DFT results

| Crystal | Symmetry | Case | Method | Remark | Result |
|---|---|---|---|---|---|
| low quartz (silica) | - | Na–Al defect pair (Na_i–Al_Si), charge -1, spin 1/2, about C1 symmetry, nucleus: O with 2 Si at 1.59 to 1.73 Å and 1 Na at 2.43 Å, 1.73 Å from the atom with the most spin | DFT-HSE06 | this charge is never the stable one | isotropic hyperfine parameter a for ¹⁷O -26.8 MHz; anisotropic ¹⁷O hyperfine coupling constant b (A∥ = a + 2b) -2.60 MHz; CQ(¹⁷O) -5.11 MHz; asymmetry parameter of the electric-field-gradient (EFG) tensor 0.61; spin density integrated over the atom's Voronoi cell 0.021 electrons; net s-electron spin within the atom's projector augmented-wave sphere 0.003 electrons |
| m-hafnia | - | N–In defect pair (N_O–In_Hf), charge -1, spin 1/2, on the O site with 3 Hf at a mean 2.08 Å, about C1 symmetry, nucleus: O with 3 Hf at 2.04 to 2.14 Å, 2.81 Å from the atom with the most spin | DFT-HSE06 | this charge is never the stable one | isotropic hyperfine parameter a for ¹⁷O -8.66 MHz; anisotropic ¹⁷O hyperfine coupling constant b (A∥ = a + 2b) -5.07 MHz; CQ(¹⁷O) -0.68 MHz; asymmetry parameter of the electric-field-gradient (EFG) tensor 0.51; spin density integrated over the atom's Voronoi cell 0.030 electrons; net s-electron spin within the atom's projector augmented-wave sphere 0.001 electrons |
| monoclinic ZrO2 | P21/c | Ir on Zr's site, charge 0, spin 1/2, about C1 symmetry, nucleus: O with 1 Ir at 1.94 Å and 2 Zr at 2.07 to 2.19 Å, 1.94 Å from the atom with the most spin | PBEsol on HSE06 geometries | - | isotropic hyperfine parameter a for ¹⁷O -6.79 MHz; anisotropic ¹⁷O hyperfine coupling constant b (A∥ = a + 2b) -16.1 MHz; CQ(¹⁷O) -4.85 MHz; spin density integrated over the atom's Voronoi cell 0.104 electrons |
| alpha-aluminum oxide | - | Zn–Y defect pair (Zn_Al–Y_Al), charge +1, spin 1, about C1 symmetry, nucleus: O with 3 Al at 1.89 to 1.96 Å, 2.79 Å from the atom with the most spin | DFT-HSE06 | - | isotropic hyperfine parameter a for ¹⁷O -26.8 MHz; anisotropic ¹⁷O hyperfine coupling constant b (A∥ = a + 2b) -54.0 MHz; CQ(¹⁷O) -10.7 MHz; asymmetry parameter of the electric-field-gradient (EFG) tensor 0.21; spin density integrated over the atom's Voronoi cell 0.674 electrons; net s-electron spin within the atom's projector augmented-wave sphere 0.012 electrons |